First-principles data

| compound | symmetry | case | theory | remark | vacancy–solute binding energy, positive for attraction [eV] |
|---|---|---|---|---|---|
| Al3Sc | Pm-3m, cubic | vacancy-assisted zinc migration, substitutional on the Al site, paired with V_Al | PBEsol on r2SCAN geometries | not checked against measurements | -0.04 |
| NbB2 | P6/mmm, hexagonal | vacancy-assisted cobalt migration, substitutional on the Nb site, paired with V_Nb | optB86b-vdW on r2SCAN geometries | not checked against measurements | -0.02 |
| Ta2AlC | P6_3/mmc, hexagonal | vacancy-assisted tungsten migration, substitutional on the Al site, paired with V_Al | PBEsol on r2SCAN geometries | not checked against measurements | 0.01 |
| TiB2 | P6/mmm | Al migration by the vacancy mechanism, on Ti's site, paired with a vacancy of Ti | PBEsol on r2SCAN geometries | not checked against measurements; may not be converged with the cell's size | 0.08 |
| WC | P-6m2 | Si migration by the vacancy mechanism, on C's site, paired with a vacancy of C | PBEsol on r2SCAN geometries | not checked against measurements | 0.21 |
| TaSi2 | P6222 | Cu migration by the vacancy mechanism, on Ta's site, paired with a vacancy of Ta | RPBE on r2SCAN geometries | not checked against measurements | 0.11 |
| HfN | Fm-3m, cubic | vacancy-assisted manganese migration, substitutional on the N site, paired with V_N | r²SCAN | not checked against measurements | 0.09 |
| TiC | Fm-3m, cubic | vacancy-assisted gold migration, substitutional on the C site, paired with V_C | optB86b-vdW on r2SCAN geometries | not checked against measurements | 0.11 |